Computed values

According to HSE06+D3(BJ), a 2D sheet of germanium carbide (GeC) (space group P2/m) (1-layer) has an electron affinity of 4.22 eV.
According to DFT-LDA, the (10-11) surface of AgAsO3 (space group R-3) (12.4 Å film) has an electron affinity of 5.91 eV.
According to HSE12s, the (001) facet of MgSi₂O₅ (space group Cmcm) (9.6 Å thick film) has an electron affinity of 3.22 eV.
According to hybrid DFT (HSE06), the (100) surface of BeZnS2 (space group Pna21) (6.2 Å film) has an electron affinity of 2.63 eV.
At the HSEsol level, the (100) facet of Y₂NBi (space group P4/nmm) (4.5 Å thick film) shows an electron affinity of 2.64 eV.
According to v2-sregTM, the (001) surface of CoSeS (space group P213) (5.6 Å film) has an electron affinity of 4.56 eV.
At the HISS level, a neutral Sn vacancy in a sheet of Sn2HfF8 (33-atom cell) (remark: doubtful) shows an electron affinity of 2.23 eV.
At the HSE06@PBE level, the (100) surface of Mg2SSe (space group Pmmn) (7.5 Å film) shows an electron affinity of 3.31 eV.